With r²SCAN, we obtain for Ru3Co2Al5 (R-3m) (at 12 GPa) a change in volume of -4.981 %.